DFT results

monoclinic LaCrO4F in C2/m; DFT-r2SCAN; elastic stiffness C11: 83.9 GPa; elastic stiffness C12: 22.7 GPa; elastic stiffness C13: 43.7 GPa; elastic stiffness C22: 142 GPa; elastic stiffness C23: 25.9 GPa; elastic stiffness C33: 108 GPa
monoclinic ZnMnSi2O6 in C2/c; r2SCAN+U; elastic stiffness C46: 2.3 GPa